| Compound | Case | Method | Remark | Result |
|---|---|---|---|---|
| hydroxylated (0001) surface of α-Al₂O₃ with a bridging OH density of 15.3 nm⁻² | reaction O-H* + Co(iPr-amd)2 → O-Co(iPr-amd)* + HiPr-amd (first ligand exchange; iPr-amd = N,N'-diisopropylacetamidinato), 1.37 nm² cell | rev-vdW-DF2//r2SCAN+rVV10 | not checked against measurements | reaction energy (from the separated reactants to the separated products) 0.15 eV; reaction energy (from the separated reactants to the separated products, at the best site found) -0.31 eV; reaction energy (from the separated reactants to the adsorbed products, before desorption) -0.66 eV; desorption energy of the gaseous product 0.81 eV |
| SiH₃F* → SiH₂F* + H* on Si-terminated ZrSi₂(021) (c < a < b) | - | optB88-vdW//rev-vdW-DF2 | not checked against measurements | reaction energy (each species adsorbed separately) -1.07 eV |
| Al(N(CH₃)₂)3I* ⟶ Al(N(CH₃)₂)3* + I* over Al/Cu-terminated η2-CuAl(001) (cell axes b < c < a) | - | r2SCAN+rVV10//rev-vdW-DF2 | this method puts whole depositions too far uphill | reaction energy (each species adsorbed separately) 0.10 eV |
| reaction Al(EtCp)Cl2* → Al(EtCp)Cl* + Cl* on Al-terminated NiAl(100) | - | rev-vdW-DF2 | this method puts whole depositions too far uphill; an adsorbate's ring lies on the surface, and has nearly left its metal | reaction energy (each species adsorbed separately) -0.15 eV |
| formation of Al(CH₃CH(CH₂)CH₃)3Cl* and RuCl₃* from Al(CH₃CH(CH₂)CH₃)3* and RuCl₄* on the Al termination of RuAl(100) | - | rev-vdW-DF2 | this method puts whole depositions too far uphill; a bond is so stretched that an adsorbate may be little more than its pieces | reaction energy (each species adsorbed separately) -0.13 eV |
| clean Ge(001)-2×1 | reaction SnCl2(g) → SnCl2* (addition to dangling bonds; the Sn atom bridges the two sites) at neighbouring atoms of two dimers in one row (bare Ge and bare Ge), 2.56 nm² cell | rev-vdW-DF2//r2SCAN+rVV10 | not checked against measurements; other bonds change too | reaction energy (from the separated reactants to the product) -1.75 eV |
| surface step CHCCHCCHO* + O* → CHCCHCCO* + OH* on the (100) face of rhodium | - | optB88-vdW//rev-vdW-DF2 | not checked against measurements | reaction energy (each species adsorbed separately) -0.05 eV |
| fluorinated ZnO(10-10) in the wurtzite structure, 11.9×10¹⁴ F/cm² | ligand transfer F* + Ga(NMe2)3 → NMe2* + GaF(NMe2)2, which hands NMe2 to a top Zn atom (originally bonded to 4 F and 1 O), 1.34 nm² cell | r2SCAN+rVV10 | not checked against measurements; its electronic state is in doubt; the path was followed in a higher electronic state; the surface is metastable, as it has a lower form | reaction energy (from the separated reactants to the adsorbed products, before desorption) -1.58 eV; desorption energy of the gaseous product 0.86 eV |
| surface reaction NH₂* + O* → NH* + OH* on an Al/Cu-terminated θ-CuAl₂(101) slab | - | optB88-vdW//rev-vdW-DF2 | not checked against measurements | reaction energy (each species adsorbed separately) 0.80 eV |
| Ni(cyclo[CCHCHCHCH])(CH₂CHCH₂)* → Ni(CH₂CHCH₂)* + cyclo[CCHCHCHCH]* on Al-terminated Ni₂Al₃(10-11) | - | r2SCAN+rVV10//rev-vdW-DF2 | this method puts whole depositions too far uphill; an adsorbate's ring lies on the surface, and has nearly left its metal | reaction energy (each species adsorbed separately) -0.23 eV |
| reaction Rh(CH2CHCH2)* → Rh* + CH2CHCH2* on Al/Rh-terminated RhAl(110) precovered with 3.0 I per nm² | 1.01 nm² cell | rev-vdW-DF2 | this method puts whole depositions too far uphill | reaction energy (each species adsorbed separately) 0.22 eV |
| otherwise clean GaN(10-10) surface | reaction H2O(g) + CH3* → OH* + CH4(g) (exchange with a surface group; the molecule's H atom bonds to the surface group's C atom, and the rest of the molecule stays on the surface) at a surface Ga atom, a neighbouring N bears H, 1.32 nm² cell | HSE06-D3(BJ)//r2SCAN+rVV10 | not checked against measurements | reaction energy (from the separated reactants to the separated products) -0.74 eV |
| surface-chlorinated monoclinic HfO₂(-111) (Cl coverage: 9.2 atoms/nm²) | ligand transfer Cl* + CF3COOH → CF3COO* + HCl, which hands CF3COO to a top Hf atom (originally bonded to 4 O and 3 Cl), 1.31 nm² cell | r2SCAN+rVV10 | not checked against measurements; a far lower form of the product probably exists; includes the strain of a crowded layer | reaction energy (from the separated reactants to the adsorbed products, before desorption) -0.22 eV |
| CCCHCCC* dissociation to CCHCC* and C2* on Al–Ir-terminated IrAl(110) with an adlayer of 15.6 Al atoms nm⁻² | 1.02 nm² cell | optB88-vdW//rev-vdW-DF2 | not checked against measurements; the surface itself rearranges; an adsorbed state may be short-lived | reaction energy (each species adsorbed separately) 0.56 eV |
| SiCl₂F* → SiClF* + Cl* on the Si/Ti-terminated C54-TiSi₂(131) surface (lattice parameters a < b < c) | - | optB88-vdW//rev-vdW-DF2 | not checked against measurements | reaction energy (each species adsorbed separately) -0.75 eV |
| Nb(110) with 0.8 F per nm² on its terrace | etch step *NbF3 + *F → NbF4(g) (the Nb is an adatom, and takes F from the terrace), 1.23 nm² cell | rev-vdW-DF2//r2SCAN+rVV10 | not checked against measurements | reaction energy (to the adsorbed products, before desorption) -0.11 eV |